Calculated properties

Sc6AlN7 (scandium aluminum nitride) [Immm, no. 71] ((001)-plane biaxial strain: -1.6%) was studied in DFT-PBEsol, where its elastic strain energy equals 8.837 meV atom⁻¹ and its avg. in-plane stress (+ = tension) equals -8.395 GPa.
Within r2SCAN+D3(BJ)-ATM, MgAl2O4 [Cmcm] (+1% uniaxial strain along [001]) is found to have an elastic strain energy of 0.986 meV atom⁻¹ and a uniaxial stress σ (positive in tension) of 3.702 GPa.
Within DFT (LDA), Cs2AgBiCl6 double perovskite [Fm-3m] (-2.4% biaxial strain in the (001) plane, other dimensions held) is found to have an elastic strain energy of 12.62 meV atom⁻¹ and an avg. in-plane stress (+ = tension) of -2.684 GPa.
Within DFT (r2SCAN), monoclinic Cu2GeS3 [Cc] (+1.5% biaxial strain in the (010) plane) is found to have an elastic strain energy of 3.861 meV atom⁻¹ and an avg. in-plane stress (+ = tension) of 2.220 GPa.
Mg4ZnO5 (magnesium zinc oxide) [R-3m, no. 166] ((0001)-plane biaxial strain: +1.6%) was studied in PET-OMAD-S (machine-learned potential), where its elastic strain energy equals 5.663 meV atom⁻¹ and its avg. in-plane stress (+ = tension) equals 5.727 GPa.
Within DFT (LDA), CdMgSSe [R3m, no. 160] ((0001)-plane biaxial strain: -0.75%) is found to have an elastic strain energy of 0.856 meV atom⁻¹ and an avg. in-plane stress (+ = tension) of -0.728 GPa.
Al4PAs2Sb [R3m, no. 160] (+3% [0001] uniaxial strain, lateral dimensions fixed) was studied in DFT (LDA), where its elastic strain energy equals 9.122 meV atom⁻¹ and its uniaxial stress σ (positive in tension) equals 4.083 GPa.
Within SevenNet-l3i5 (machine-learned potential), AlB2P2As [I-4m2, no. 119] ((001)-plane biaxial strain: +1%) is found to have an elastic strain energy of 1.856 meV atom⁻¹ and an avg. in-plane stress (+ = tension) of 2.008 GPa.
Within Stillinger-Weber (force field), CdZn4S2Te3 [R3m] (+1.6% biaxial strain in the (10-10) plane) is found to have an elastic strain energy of 4.762 meV atom⁻¹ and an avg. in-plane stress (+ = tension) of 1.797 GPa.
ZnMoO4 [P2/c] (-1.5% biaxial strain in the (100) plane) was studied in PET-OMat-S (machine-learned potential), where its elastic strain energy equals 3.531 meV atom⁻¹ and its avg. in-plane stress (+ = tension) equals -3.418 GPa.
zincblende BP [F-43m, no. 216] (applied [001]–[110] shear of +4.5%) was studied in DFT-PBEsol, where its elastic strain energy equals 13.73 meV atom⁻¹ and its tangential stress equals 8.464 GPa.
Within DFT-PBEsol, RbScTe2 (rubidium scandium telluride) [P6_3/mmc, no. 194] ((0001)-plane biaxial strain: +1.6%) is found to have an elastic strain energy of 3.164 meV atom⁻¹ and an avg. in-plane stress (+ = tension) of 0.947 GPa.
Mg2BeHgZn2Te6 [C2] (+4.5% shear strain between [100] and [010]) was studied in DFT-PBEsol, where its elastic strain energy equals 4.172 meV atom⁻¹ and its tangential stress equals 1.010 GPa.
BeGaAlTe4 (beryllium gallium aluminum telluride) [I-4, no. 82] ((001)-plane biaxial strain: +0.8%) was studied in DFT (r2SCAN), where its elastic strain energy equals 0.758 meV atom⁻¹ and its avg. in-plane stress (+ = tension) equals 0.514 GPa.
L12 Ni3Si (applied [110]–[001] shear of +4.5%) was studied in GFN1-xTB (tight binding), where its elastic strain energy equals 1.780 meV atom⁻¹ and its tangential stress equals 0.922 GPa.
fluorite-type PtAl2 [Fm-3m] (-2.4% uniaxial strain along [001]) was studied in MEAM (force field), where its elastic strain energy equals -2.330 meV atom⁻¹ and its uniaxial stress σ (positive in tension) equals 1.179 GPa.